Task: estimate the transition-state theory with Eckart tunneling on ωB97M-V//ωB97X-D3(BJ) result for the gas-phase oxygen transfer Ir(C2H4)(acac) + N2O → IrO(C2H4)(acac) + N2 (acac: acetylacetonate) (remark: this method missed its lab check on rates; spin-contaminated; needs a change of spin, so may be far slower; strong spin-orbit coupling is left out; a far lower saddle may exist).
Answer: log10 of the reaction probability per collision (100 °C, singlet path, high-pressure limit) -4.7, log10 of the reaction probability per collision (200 °C, singlet path, high-pressure limit) -4.6, log10 of the reaction probability per collision (300 °C, singlet path, high-pressure limit) -4.6 and log10 of the reaction probability per collision (400 °C, singlet path, high-pressure limit) -4.5

Task: estimate the transition-state theory with Eckart tunneling on ωB97M-V//ωB97X-D3(BJ) result for the gas-phase protolysis MoO2(acac)2 + HCOOH → MoO2(HCOO)(acac) + Hacac (Hacac: acetylacetone (enol), acac: acetylacetonate) (remark: this method missed its lab check on rates; overstated, as the saddle lies below the reactants).
Answer: log10 of the reaction probability per collision (100 °C, high-pressure limit) -4.8, log10 of the reaction probability per collision (200 °C, high-pressure limit) -5.0, log10 of the reaction probability per collision (300 °C, high-pressure limit) -5.1 and log10 of the reaction probability per collision (400 °C, high-pressure limit) -5.2

Q: What does transition-state theory with Eckart tunneling on ωB97M-V//ωB97X-D3(BJ) give for the oxidative addition of H2O to Ir(hfac)(CO)2 in the gas phase, giving IrH(hfac)(OH)(CO)2 (hfac: hexafluoroacetylacetonate) (remark: this method missed its lab check on rates; may be far slower at low pressure)?
A: The log10 of the reaction probability per collision (100 °C, high-pressure limit) is -25.8, the log10 of the reaction probability per collision (200 °C, high-pressure limit) is -21.3, the log10 of the reaction probability per collision (300 °C, high-pressure limit) is -18.3 and the log10 of the reaction probability per collision (400 °C, high-pressure limit) is -16.2.